Simulation summary

GFN1-xTB (tight binding) predicts that CuPt-ordered InGaP2 (#160) (+3% biaxial strain parallel to (0001)) has an E_strained − E_unstrained of 17.42 meV per atom and a mean in-plane normal stress in the tension-positive convention of 3.699 GPa.
r2SCANh gives zincochromite (ZnCr2O4) (+1.2% biaxial strain parallel to (001)) (remark: not the ground state; doubtful: it includes the strain energy of another functional's geometry) an E_strained − E_unstrained of 1.753 meV per atom.